First-principles data

At the LAK ΔSCF on r2SCAN geometries level, an added N atom (bonded to 3 Ti at 2.07 to 2.26 Å and 2 Hf at 2.09 to 2.26 Å; 1.5 Å outside the electrode's outer plane that the polarization points towards) at interstitial N (1.5 Å outside the electrode's outer plane that the polarization points towards) in a stack of orthorhombic Hf0.5Zr0.5O2 between TiN(111) electrodes with 5.6 more O per nm² (remark: atoms' shifts narrowly missed their lab check; one small model of the interface; the oxide has a head-to-head domain wall; includes a wider rearrangement of the stack) shows a core-level N 1s binding energy (from the Fermi level, calibrated to one measured line) of 397.18 eV and a core-level N 1s binding-energy shift (relative to the mean line inside the electrode without the defect) of 0.28 eV.
According to HSE06 ΔSCF on r2SCAN+rVV10 geometries, an N atom (bonded to 2 C and Ta; one of 3 alike) of intact adsorbed Ta(NMe2)5 on amorphous SiO2 after drying, with 1.4 free OH/nm² and exposed, strained Si centers (adsorbed at an areal density of 0.69/nm²) (remark: its lab check passed, but had no case like this; one small patch, and a learned potential made the glass; the surface is metastable, as it has a lower form; at best metastable, as a reacted form is lower) has a core-level N 1s binding energy (from the vacuum level of the adsorbate-free surface, calibrated to one measured line) of 404.46 eV.